DFT results

crystal; system; functional; remark; ΔE_r (each adsorbed species calculated separately) [eV]
Mo(OH)* → MoO* + H* on Mo(111); -; rev-vdW-DF2; this method puts whole depositions too far uphill; -0.48
reaction Ru(Me-amd)(CO)2* → Ru(Me-amd)(CO)* + CO* on Ru(0001); Me-amd: N,N'-dimethylacetamidinate; optB88-vdW//rev-vdW-DF2; this method puts whole depositions too far uphill; -0.08